formula; symmetry; theory; VB1–VB2 splitting in the spin channel of the VBM [eV]
MnZrSnO6; P42nm; r2SCAN+U; 0.27